First-principles data

Task: estimate the HSE06 on r2SCAN geometries result for a Zn atom (bonded to 4 O at 1.88 to 2.09 Å) in amorphous InGaZnO4 (cooled at 270 K/ps) (defect-free, quenched sample 2) (remark: such values missed their lab check; a learned potential made the glass).
Answer: ⁶⁷Zn quadrupolar coupling constant C_Q -29.2 MHz